| Compound | Symmetry | System | Theory | Result |
|---|---|---|---|---|
| PdCsO6Br | P312 | (11-20)-plane biaxial strain: +1.5% | DFT (PBEsol) | volume 16.7 Å³/atom |
| Ag3Au2 | P2/m | - | DFT (PBEsol) | formation energy -0.05 eV/atom |
| PdSr3Na | I4mm | - | DFT (PBEsol) | formation energy -0.18 eV/atom |
| MgPtAu6 | I4/mmm | - | DFT (PBEsol) | elastic constant C33 188.3 GPa; elastic constant C44 36.44 GPa; Poisson's ratio (Hill average) 0.416; longitudinal speed of sound in a polycrystal 3.418 km/s; transverse speed of sound in a polycrystal 1.294 km/s; elastic Debye temperature 171.3 K |
| SnSc2CdO6 | R3 | - | DFT (PBEsol) | density 5.636 g/cm³; mean distance to the nearest neighbour 2.070 Å; lattice constant a 5.418 Å; lattice constant c 14.50 Å; mean distance from the Cd site to its 6 nearest neighbours 2.349 Å |
| GeAs4S7 | P-3m1 | - | r2SCAN+rVV10 | volume 20.1 Å³/atom |
| Zn4BeS3Se2 | R3m | - | hybrid DFT (HSE06) | volume 20.1 Å³/atom |
| NiCrF5 | C2/c | - | AK13 | largest spin moment on one atom 2.949 μB |